With r²SCAN on HSE06 geometries, we obtain for substitutional Zn on the Ga site in gallium nitride (charge 0, spin 1/2, about Cs symmetry, nucleus: Ga with 4 N at 1.93 to 1.96 Å, 4.62 Å from the atom with the most spin, mean of 2 alike) an e²qQ/h for ⁶⁹Ga of -7.85 MHz and a Voronoi spin population of the atom of 0.000 electrons.